DFT results

Compound & Symmetry & Case & Functional & Result \\
\hline
Co$_5$Pt$_3$Pd$_2$ intermetallic & P4/mmm, No. 123 & Au dopant on a Co site (Au$_\text{Co}$) (next to 4 Co, 4 Pd and 4 Pt), dopant: Au, 20% & r2SCAN & lattice parameter a 2.699 Å; c-axis lattice parameter 19.06 Å; mean dopant-site bond length (CN = 12) 2.847 Å; ΔV/V (per-atom volumes) 4.599 % \\
Ca$_5$MgGa$_2$ intermetallic & Fmmm, No. 69 & - & MS-B86bl & electronic density of states near the Fermi level (within about 0.4 eV) 0.850 states/eV per atom \\
Li$_2$TlAsS$_4$ (1 0 0) surface & I$\bar{4}$2m, No. 121 & 16.5-Å-thick slab & HSE06 & EA 4.00 eV \\
Cd$_4$SnSe$_5$ (cadmium tin selenide) & I4/mmm, No. 139 & (1 0 0) surface, 8.1-Å-thick slab & HISS & theoretical band gap 1.91 eV \\
K$_4$In$_4$As$_3$P & P1, No. 1 & - & HSE06 & density ρ 3.913 g/cc; mean nearest-neighbor separation 2.889 Å; lattice parameter a 5.952 Å; unit cell dimension b 8.524 Å; c-axis lattice parameter 8.965 Å; mean bond length at the P site for 3-fold coordination 2.658 Å \\
SrPbHf$_2$O$_6$ (strontium lead hafnium oxide) & Imm2, No. 44 & neutral vacancy on the O sublattice (V$_\text{O}$) (site 1 of 3), 30-atom supercell, elemental reference states & r2SCAN & defect formation energy 6.41 eV \\
La3IrNi2Zn3 & - & (10-10) film, about 12 Å thick (on the ordered crystal's own axes) & HSE06 & theoretical band gap 0.00 eV \\
BaMoF$_6$ (barium molybdenum fluoride) & R$\bar{3}$m, No. 166 & (11$\bar{2}$0) surface, 11.2-Å-thick slab & PBEsol & largest on-site spin moment 1.365 μ_B \\